Simulation summary

Within r²SCAN+rVV10, a ferroelectric o-phase (Pca21) HfO₂ (001) layer between two grounded N-terminated VN (111) contacts (8 cation planes thick, rock-salt VN strained to fit the film, abrupt single-domain model, polarization counted from cubic fluorite, at the interface that the polarization points away from) (remark: not checked against measurements; an electrode reconstructed; the film reconstructed here) is found to have a distance from the film's outermost cations to the electrode's first plane of 3.47 Å, a buckling of the electrode's first plane of 1.70 Å, a Bader charge of the nearer half of the electrode of 2.01 e/nm², a mean Bader charge of the film's outermost O of -1.18 e and a greatest height of the film's O beyond its outermost cations of 1.53 Å. a wurtzite AlN(0001) capacitor with short-circuited Nb(110) electrodes (8 cation planes thick, bcc Nb strained to fit the film, abrupt single-domain model, at the interface that the polarization points toward) was studied in r²SCAN+rVV10 (remark: not checked against measurements), where its distance from the film's outermost cations to the electrode's first plane equals 2.53 Å, its buckling of the electrode's first plane equals 0.28 Å, its Bader charge of the nearer half of the electrode equals -0.01 e/nm², its mean Bader charge of the film's outermost N equals -2.41 e and its greatest height of the film's N beyond its outermost cations equals -0.61 Å. Within r²SCAN+rVV10, an orthorhombic (Pca2_1) ZrO₂(001) ferroelectric capacitor with Mo(110) electrodes at zero bias (6 cation planes thick, bcc Mo strained to fit the film, abrupt single-domain model, polarization counted from cubic fluorite, at the interface that the polarization points toward) (remark: not checked against measurements; the film reconstructed here) is found to have a distance from the film's outermost cations to the electrode's first plane of 2.57 Å, a buckling of the electrode's first plane of 0.32 Å, a Bader charge of the nearer half of the electrode of 0.43 e/nm², a mean Bader charge of the film's outermost O of -1.26 e and a greatest height of the film's O beyond its outermost cations of 1.13 Å. Within r²SCAN+rVV10, ferroelectric orthorhombic (Pca2_1) HfO₂(001) sandwiched between short-circuited Si-terminated NiSi₂(001) electrodes (8 cation planes thick, fluorite-type NiSi2 strained to fit the film, abrupt single-domain model, polarization counted from cubic fluorite, at the interface that the polarization points toward) (remark: not checked against measurements; the electrode is strained by up to 6.7%; an electrode reconstructed) is found to have a distance from the film's outermost cations to the electrode's first plane of 2.26 Å, a buckling of the electrode's first plane of 0.04 Å, a Bader charge of the nearer half of the electrode of 1.52 e/nm², a mean Bader charge of the film's outermost O of -1.48 e and a greatest height of the film's O beyond its outermost cations of 0.55 Å. a shorted capacitor of polar (Pca21) HfO2 (001) between LaO-ended LaNiO3(001) electrodes (8 cation planes thick, cubic perovskite LaNiO3 strained to fit the film, abrupt single-domain model, polarization counted from cubic fluorite, at the interface that the polarization points away from) was studied in r²SCAN+rVV10 (remark: not checked against measurements; the electrode is strained by up to 6.6%; an electrode reconstructed), where its distance from the film's outermost cations to the electrode's first plane equals 2.75 Å, its buckling of the electrode's first plane equals 1.03 Å, its Bader charge of the nearer half of the electrode equals 2.36 e/nm², its mean Bader charge of the film's outermost O equals -1.31 e and its greatest height of the film's O beyond its outermost cations equals 1.20 Å. Within r²SCAN+rVV10, a wurtzite Al₀.₆₇Sc₀.₃₃N(0001) capacitor with short-circuited Al(111) electrodes (8 cation planes thick, ordered alloy with zigzag chains of the rarer cation, fcc Al strained to fit the film, abrupt single-domain model, with 2/3 N added for each outermost cation at its top interface, polarized away from the top interface, at the interface that the polarization points away from) (remark: not checked against measurements; an electrode reconstructed) is found to have a distance from the film's outermost cations to the electrode's first plane of 2.78 Å, a buckling of the electrode's first plane of 1.71 Å, a Bader charge of the nearer half of the electrode of 22.21 e/nm², a mean Bader charge of the film's outermost N of -2.31 e and a greatest height of the film's N beyond its outermost cations of 3.04 Å. a shorted capacitor of polar (Pca21) Hf0.5Zr0.5O2 (111) between Ru(0001) electrodes (6 cation planes thick, ordered alloy, hcp Ru strained to fit the film, abrupt single-domain model, polarization counted from cubic fluorite, with 1/2 O added for each outermost cation at its top interface, polarized away from the top interface, at the interface that the polarization points away from) was studied in r²SCAN+rVV10 (remark: not checked against measurements), where its distance from the film's outermost cations to the electrode's first plane equals 3.19 Å, its buckling of the electrode's first plane equals 0.25 Å, its Bader charge of the nearer half of the electrode equals 5.01 e/nm², its mean Bader charge of the film's outermost O equals -1.17 e and its greatest height of the film's O beyond its outermost cations equals 2.08 Å. a shorted capacitor of polar (Pca21) Hf0.5Zr0.5O2 (111) between Al(111) electrodes (6 cation planes thick, ordered alloy, fcc Al strained to fit the film, abrupt single-domain model, polarization counted from cubic fluorite, at the interface that the polarization points away from) was studied in r²SCAN+rVV10 (remark: not checked against measurements), where its distance from the film's outermost cations to the electrode's first plane equals 3.12 Å, its buckling of the electrode's first plane equals 0.69 Å, its Bader charge of the nearer half of the electrode equals 2.88 e/nm², its mean Bader charge of the film's outermost O equals -1.45 e and its greatest height of the film's O beyond its outermost cations equals 1.16 Å.